First-principles data

hydrogen-passivated silicon (001) 2×1 surface having SB steps without rebonded edge atoms, reaction Si3H8(g) + H* → Si2H5* + SiH4(g) (exchange with a surface group; the molecule's Si atom gives one of its own H atoms to the leaving group, and takes the surface's) at a surface Si atom at a step's edge, cell cross-section 4.73 nm² parallel to the surface
functional: transition-state theory on rev-vdW-DF2//r²SCAN+rVV10
remark: not checked against measurements
log10 of the rate of crossing the barrier in s⁻¹ (from the gas at 1 Torr, per free site, 400 °C): -7.6
log10 of the rate of crossing the barrier in s⁻¹ (from the gas at 1 Torr, per free site, 600 °C): -5.5
log10 of the rate of crossing the barrier in s⁻¹ (from the gas at 1 Torr, per free site, 800 °C): -4.1
log10 of the rate of crossing the barrier in s⁻¹ (from the gas at 1 Torr, per free site, 1000 °C): -3.2
log10 of the rate constant of crossing the barrier in s⁻¹ (from the adsorbed state, 400 °C): 0.9
log10 of the rate constant of crossing the barrier in s⁻¹ (from the adsorbed state, 600 °C): 3.5

α-cristobalite SiO2(101) with 4.9 single silanols per nm², etch step (*O)SiF3 + HF(g) → *OH + SiF4(g) (HF breaking the last Si-O back bond), 1.63 nm² cell
functional: transition-state theory on rev-vdW-DF2//r²SCAN+rVV10
remark: r2SCAN+rVV10 missed its lab check on barriers
log10 of the rate of crossing the barrier in s⁻¹ (from the gas at 1 Torr, per free site, 25 °C): -7.1
log10 of the rate of crossing the barrier in s⁻¹ (from the gas at 1 Torr, per free site, 250 °C): -3.2
log10 of the rate of crossing the barrier in s⁻¹ (from the gas at 1 Torr, per free site, 600 °C): -1.0
log10 of the rate constant of crossing the barrier in s⁻¹ (from the adsorbed state, 25 °C): -5.9
log10 of the rate constant of crossing the barrier in s⁻¹ (from the adsorbed state, 250 °C): 1.8
log10 of the rate constant of crossing the barrier in s⁻¹ (from the adsorbed state, 600 °C): 6.0

chlorine-terminated Si(001)-2×1 surface, reaction BH3(g) + Cl* → BH2* + HCl(g) (exchange with a surface group; the two bonds swap partners) at a surface Ge atom next to Si, calculated in a cell of 2.36 square nanometers
functional: transition-state theory on r²SCAN+rVV10
remark: not checked against measurements
log10 of the rate of crossing the barrier in s⁻¹ (from the gas at 1 Torr, per free site, 400 °C): -8.2
log10 of the rate of crossing the barrier in s⁻¹ (from the gas at 1 Torr, per free site, 600 °C): -5.7
log10 of the rate of crossing the barrier in s⁻¹ (from the gas at 1 Torr, per free site, 800 °C): -4.0
log10 of the rate of crossing the barrier in s⁻¹ (from the gas at 1 Torr, per free site, 1000 °C): -2.9
log10 of the rate constant of crossing the barrier in s⁻¹ (from the adsorbed state, 400 °C): -0.1